Calculated properties

α-cristobalite SiO2(101) surface with 4.9 single silanol groups per nm², band of the Si-O stretch of OH bonded to Si (mixed with the bend of OH bonded to Si; motion of the slab's own bonds; the lower in wavenumber of 2 such; 3 modes per cell) at the reacting site before the step Sn-O-H* + HfCl4 → Sn-O-HfCl3* + HCl (earlier: SnCl4 binds at O-H and loses Cl as HCl, then H2O replaces the grafted group's Cl with OH, releasing HCl (three times)), 1.6 nm² cell by r²SCAN+rVV10 => d_avg of the bonds involved in the stretching mode 1.625 angstrom, longitudinal Cartesian force constant between the bonded atoms 27.0 eV/Å², relative weight of the specified vibration in the band 47 %
Pca2_1 HfO2 (001) slab in vacuum (6 cation layers), polar axis c, with 1 × (O replaced by 2 F) on each face per 26 Å² cell, faces named by its polarization as cut by PBEsol on r²SCAN+rVV10 geometries (remark: not checked against measurements; the film left that phase as it relaxed, and what it became depends on the search) => slab excess energy over the bulk crystal and isolated HF and H2O at 0 K, divided by the combined area of both faces -0.107 J m-2, E_rel w.r.t. bulk monoclinic P21/c, HF(g) and H2O(g) at 0 K 30.7 meV per cation, vacuum level of the positively polarized surface relative to the negatively polarized surface 0.00 eV